CdHgZnSe3 [Cm] was studied in LDA (remark: doubtful: it includes the strain energy of another functional's geometry), where its mixing enthalpy with respect to P3m1 Hg2ZnSe3 and P3m1 Cd2ZnSe3 equals 1.379 meV per atom.